Computed values

silicon, Zr interstitial, charge +2, spin 1, about C3v symmetry, nucleus: Si with 4 Si at 2.32 to 2.46 Å and 1 Zr at 2.57 Å, 2.57 Å from the atom with the most spin by r2SCAN on HSE06 geometries => net spin on the atom (in its Voronoi cell) 0.074 electrons
4H-silicon carbide (P6₃mc, #186), O-N pair (Oᵢ–Nᵢ), 4H polytype, charge 0, spin 1/2, about Cs symmetry, nucleus: C with 4 Si at 1.84 to 1.93 Å, 3.14 Å from the atom with the most spin, mean of 2 alike by r2SCAN on HSE06 geometries (remark: this charge is never the stable one) => net spin on the atom (in its Voronoi cell) 0.043 electrons